First-principles data

PBEsol with a finer k-mesh on r²SCAN+rVV10 geometries run on wurtzite AlN(0001) capacitor with short-circuited Pt(111) electrodes, 8 cation planes thick, fcc Pt strained to fit the film, abrupt single-domain model, with 1 N removed and 1 O added for each outermost cation at its top interface, polarized toward the top interface (remark: not checked against measurements; an electrode reconstructed; an electrode reconstructed in the reference capacitor; includes any change in the interface's reconstruction) finished: interface N replacement energy vs. the stoichiometric interface and N2 and O2 at 0 K (uncorrected) = -2.42 eV per N replaced